Q: What does Boltzmann equation in r²SCAN+U give for CaMo2O4 (Fd-3m)?
A: The κC/(κP + κC) at T = 300 K (r2SCAN+U phonon BTE) is 4.00 % and the mean relative phonon linewidth at 300 K (BTE, r2SCAN+U) is 0.80 %.

Q: What does DFT (r2SCAN) give for the (001) surface of SrRuO3 (Pnma)?
A: The workfunction is 4.3 eV.
When SrRuO3 (perovskite, Pnma) is measured, the work function is 5.2 eV.